DFT results

Task: estimate the r²SCAN+rVV10 result for MgBr2 (R-3m).
Answer: ΔE<sub>f</sub> -1.71 eV atom⁻¹
Experiment gives MgBr2 (CdI2 type, P-3m1) a formation enthalpy of -524 kJ/mol.

Task: estimate the r2SCAN result for Ba<sub>6</sub>Mg<sub>7</sub> (R-3m).
Answer: ΔE<sub>f</sub> -0.02 eV atom⁻¹

Task: estimate the r²SCAN0 result for F<sub>4</sub>HgRb<sub>2</sub> (I4/mmm).
Answer: ΔE<sub>f</sub> -2.42 eV atom⁻¹

Q: What does r2SCAN give for Ge<sub>3</sub>Pt<sub>8</sub>Sm<sub>3</sub> (C2/m)?
A: The ΔE<sub>f</sub> is -0.99 eV atom⁻¹.

Task: estimate the r2SCAN result for L12 Cu3Al (Pm-3m).
Answer: ΔE<sub>f</sub> -0.19 eV atom⁻¹
In experiments on Cu3Al (phase not stated), the formation enthalpy is -16.8 kcal/mol (298 K).

Task: estimate the r²SCANh result for RuSi<sub>2</sub> (Cmce).
Answer: ΔE<sub>f</sub> -0.65 eV atom⁻¹
Measurements on RuSi2 (phase not stated) find a formation enthalpy of -16 kcal/mol (298 K).

Q: What does HSE06 give for In<sub>2</sub>O<sub>6</sub>Sr<sub>3</sub> (I4/mmm)?
A: The ΔE<sub>f</sub> is -2.21 eV atom⁻¹.

Task: estimate the r²SCAN+rVV10 result for KZn(HPO4)(H2PO4)·H2O (P-1, triclinic).
Answer: ΔE<sub>f</sub> -1.84 eV atom⁻¹